Calculated properties

Task: estimate the r2SCAN+rVV10 result for the etch step (*Ge)(*Si)(*SiH)GeH + F2(g) → (*Si)(*SiH)GeHF + *GeF (F2 breaking the Ge-Ge back bond) on (100)-oriented Si0.5Ge0.5 with a 2×1 surface whose dimer atoms each carry one H (initial d(Ge–H) = 1.54 Å, d(Ge–Si) = 2.40 and 2.46 Å, d(Ge–Ge) = 2.44 Å at the reacting Ge, cleaved bond 2.44 Å, cell area 1.22 nm²) (remark: one random arrangement of the alloy).
Answer: product Ge–F bond length (shorter of the two newly formed bonds) 1.79 Å and interatomic distance of the longer newly formed Ge-F bond in the product 1.82 Å